[r2SCAN] FeB-type zirconium monosilicide(001), 5.3 Å film: surface energy = 2.4 J/m2
[RPBE] tungsten digermanide(110) (#139), 7.0 Å film (remark: doubtful: it includes the strain energy of another functional's geometry): surface energy = 1.5 J/m2
[MACE-MPA-0 (machine-learned potential)] TaW(100) (#65), 4.8 Å film: surface energy = 3.5 J/m2
[PBEsol] AlB₂P₃(11-20) (#156), 8.5 Å film (remark: doubtful: it includes the strain energy of another functional's geometry): surface energy = 1.0 J/m2
[PBE+D3] In2Ga2P3As (R3m), (11-20) surface, 10.2 Å film (remark: doubtful: it includes the strain energy of another functional's geometry): surface energy = 0.7 J/m2
[PW91] CuPt-ordered InGaP2 (R3m), (11-20) surface, 6.1 Å film (remark: doubtful: it includes the strain energy of another functional's geometry): surface energy = 0.7 J/m2
[rVV10] Na2TaNbO6 (R-3), (11-20) surface, 11.1 Å film (remark: doubtful: it includes the strain energy of another functional's geometry): surface energy = 1.1 J/m2
[PBEsol] NbSiC2 (R3m), (11-20) surface, 6.4 Å film: surface energy = 1.9 J/m2
[PET-OMat-S+D3(BJ) (machine-learned potential)] In3Ga2As3Sb2 (R3m), (11-20) surface, 6.5 Å film: surface energy = 0.6 J/m2
[r2SCAN] GaAl3PSb3 (Cm), (010) surface, 10.6 Å film (remark: doubtful: it includes the strain energy of another functional's geometry): surface energy = 0.6 J/m2
[PBE] yttrium oxide(010) (#60), 11.6 Å film: surface energy = 1.4 J/m2 [lab value: Y2O3 (cubic, Ia-3): mean surface energy 1.66 J/m² (surface enthalpy)]
[PBE+D3] Ga₃Al₂As₅(010) (#8), 8.1 Å film (remark: doubtful: it includes the strain energy of another functional's geometry): surface energy = 0.8 J/m2
[PET-OMat-S (machine-learned potential)] Ir2P (Fm-3m), (111) surface, 6.5 Å film: surface energy = 1.9 J/m2
[LAK] Ru₂Sb₂TeS(001) (#4), 12.0 Å film (remark: doubtful: it includes the strain energy of another functional's geometry): surface energy = 1.3 J/m2
[LDA] TiSiC₂(11-20) (#186), 8.1 Å film (remark: doubtful: it includes the strain energy of another functional's geometry): surface energy = 2.3 J/m2
[PET-OMat-S (machine-learned potential)] wurtzite aluminum antimonide(11-20), 13.0 Å film: surface energy = 0.5 J/m2